At the r2SCAN+SOC level, holes in Hg3CdTe4 [Pmn21] (remark: The undoped crystal's own electrons and holes change the coefficient by 10 μV/K or more up to 10¹⁹ per cm³ at 300 K, up to 10¹⁹ at 600 K and up to 10²⁰ at 900 K, and the second set's often at heavier doping and lower temperature too. Those values, of which some even have their sign reversed, hang on the gap, and on giving electrons and holes the same relaxation time. r2SCAN can close a real gap) shows a Seebeck coefficient at 600 K (doping 1e+18 per cm³) of -66 μV/K, a Seebeck coefficient at 600 K (doping 1e+19 per cm³) of 41 μV/K, a Seebeck coefficient at 600 K (doping 1e+20 per cm³) of 157 μV/K and a Seebeck coefficient at 600 K (doping 1e+21 per cm³) of 47 μV/K.

At the HSE06+SOC level, electron carriers in Sr3W2O9 [R-3c, no. 167] (remark: The electrons are so heavy that they may hop rather than move in bands, which the calculation assumes) shows a Seebeck coefficient at 600 K (doping 1e+18 per cm³) of -794 μV/K, a Seebeck coefficient at 600 K (doping 1e+19 per cm³) of -595 μV/K, a Seebeck coefficient at 600 K (doping 1e+20 per cm³) of -396 μV/K and a Seebeck coefficient at 600 K (doping 1e+21 per cm³) of -195 μV/K.

At the r2SCAN+SOC level, electrons in HfTi2Ni4As4 [Pm] (remark: The undoped crystal's own electrons and holes change the coefficient by 10 μV/K or more up to 10²¹ per cm³ at 300 K, up to 10²¹ at 600 K and up to 10²¹ at 900 K, and the second set's often at heavier doping and lower temperature too. Those values hang on the overlap, and on giving electrons and holes the same relaxation time. r2SCAN can close a real gap. HSE06 gives these bands no gap) shows a Seebeck coefficient at 600 K (doping 1e+18 per cm³) of -2 μV/K, a Seebeck coefficient at 600 K (doping 1e+19 per cm³) of -3 μV/K, a Seebeck coefficient at 600 K (doping 1e+20 per cm³) of -6 μV/K and a Seebeck coefficient at 600 K (doping 1e+21 per cm³) of -36 μV/K.

According to HSE06+SOC, hole-type charge carriers in monazite lanthanum orthophosphate has a Seebeck coefficient at 600 K (doping 1e+18 per cm³) of 761 μV/K, a Seebeck coefficient at 600 K (doping 1e+19 per cm³) of 562 μV/K, a Seebeck coefficient at 600 K (doping 1e+20 per cm³) of 366 μV/K and a Seebeck coefficient at 600 K (doping 1e+21 per cm³) of 179 μV/K.

At the r2SCAN+SOC level, electrons in chalcopyrite CuBSe2 [I-42d] shows a Seebeck coefficient at 600 K (doping 1e+18 per cm³) of -527 μV/K, a Seebeck coefficient at 600 K (doping 1e+19 per cm³) of -334 μV/K, a Seebeck coefficient at 600 K (doping 1e+20 per cm³) of -185 μV/K and a Seebeck coefficient at 600 K (doping 1e+21 per cm³) of -86 μV/K.

At the HSE06+SOC level, holes in thortveitite-type Ca2As2O7 [C2/m] shows a Seebeck coefficient at 600 K (doping 1e+18 per cm³) of 800 μV/K, a Seebeck coefficient at 600 K (doping 1e+19 per cm³) of 601 μV/K, a Seebeck coefficient at 600 K (doping 1e+20 per cm³) of 403 μV/K and a Seebeck coefficient at 600 K (doping 1e+21 per cm³) of 210 μV/K.

At the HSE06+SOC level, electron carriers in NaScS2 [R-3m, no. 166] shows a Seebeck coefficient at 600 K (doping 1e+18 per cm³) of -658 μV/K, a Seebeck coefficient at 600 K (doping 1e+19 per cm³) of -460 μV/K, a Seebeck coefficient at 600 K (doping 1e+20 per cm³) of -266 μV/K and a Seebeck coefficient at 600 K (doping 1e+21 per cm³) of -104 μV/K.

According to r2SCAN+SOC, hole-type charge carriers in Ag2HfAs2O6 [C2/m, no. 12] has a Seebeck coefficient at 600 K (doping 1e+18 per cm³) of 604 μV/K, a Seebeck coefficient at 600 K (doping 1e+19 per cm³) of 407 μV/K, a Seebeck coefficient at 600 K (doping 1e+20 per cm³) of 218 μV/K and a Seebeck coefficient at 600 K (doping 1e+21 per cm³) of 83 μV/K.

According to HSE06+SOC, hole-type charge carriers in AuInGeS3 [Cmcm, no. 63] has a Seebeck coefficient at 600 K (doping 1e+18 per cm³) of 552 μV/K, a Seebeck coefficient at 600 K (doping 1e+19 per cm³) of 355 μV/K, a Seebeck coefficient at 600 K (doping 1e+20 per cm³) of 164 μV/K and a Seebeck coefficient at 600 K (doping 1e+21 per cm³) of 44 μV/K.

According to HSE06+SOC, hole-type charge carriers in alpha-titanium aluminium carbide 312 has a Seebeck coefficient at 600 K (doping 1e+18 per cm³) of 10 μV/K, a Seebeck coefficient at 600 K (doping 1e+19 per cm³) of 10 μV/K, a Seebeck coefficient at 600 K (doping 1e+20 per cm³) of 11 μV/K and a Seebeck coefficient at 600 K (doping 1e+21 per cm³) of 14 μV/K.

At the r2SCAN+SOC level, electrons in Y3ONS2 [C2/m] shows a Seebeck coefficient at 600 K (doping 1e+18 per cm³) of -650 μV/K, a Seebeck coefficient at 600 K (doping 1e+19 per cm³) of -452 μV/K, a Seebeck coefficient at 600 K (doping 1e+20 per cm³) of -256 μV/K and a Seebeck coefficient at 600 K (doping 1e+21 per cm³) of -86 μV/K.

According to r2SCAN+SOC, hole-type charge carriers in lithium metatantalate (LiTaO3) [P213, no. 198] has a Seebeck coefficient at 600 K (doping 1e+18 per cm³) of 859 μV/K, a Seebeck coefficient at 600 K (doping 1e+19 per cm³) of 661 μV/K, a Seebeck coefficient at 600 K (doping 1e+20 per cm³) of 462 μV/K and a Seebeck coefficient at 600 K (doping 1e+21 per cm³) of 264 μV/K.

At the HSE06+SOC level, holes in Ga2Se2S [Cc] shows a Seebeck coefficient at 600 K (doping 1e+18 per cm³) of 636 μV/K, a Seebeck coefficient at 600 K (doping 1e+19 per cm³) of 438 μV/K, a Seebeck coefficient at 600 K (doping 1e+20 per cm³) of 250 μV/K and a Seebeck coefficient at 600 K (doping 1e+21 per cm³) of 106 μV/K.

According to HSE06+SOC, electrons in HgGeSe [Pmn21] has a Seebeck coefficient at 600 K (doping 1e+18 per cm³) of -314 μV/K, a Seebeck coefficient at 600 K (doping 1e+19 per cm³) of -298 μV/K and a Seebeck coefficient at 600 K (doping 1e+20 per cm³) of -126 μV/K.

At the HSE06+SOC level, hole-type charge carriers in BaSn [Cmcm, no. 63] shows a Seebeck coefficient at 600 K (doping 1e+18 per cm³) of -6 μV/K, a Seebeck coefficient at 600 K (doping 1e+19 per cm³) of -5 μV/K, a Seebeck coefficient at 600 K (doping 1e+20 per cm³) of -3 μV/K and a Seebeck coefficient at 600 K (doping 1e+21 per cm³) of 10 μV/K.

At the r2SCAN+SOC level, electron carriers in lithium nitride hydride (Li4NH) [I41/a, no. 88] shows a Seebeck coefficient at 600 K (doping 1e+18 per cm³) of -512 μV/K, a Seebeck coefficient at 600 K (doping 1e+19 per cm³) of -317 μV/K, a Seebeck coefficient at 600 K (doping 1e+20 per cm³) of -155 μV/K and a Seebeck coefficient at 600 K (doping 1e+21 per cm³) of -122 μV/K.